Task: estimate the r²SCAN+rVV10 result for barium orthothiophosphate [P21/c].
Answer: rate of change of the band gap with pressure -91.6 meV/GPa, calculated ∂Eg/∂(ln V) 3.33 eV, calculated direct-gap volume deformation potential aV 3.33 eV and B 36.3 GPa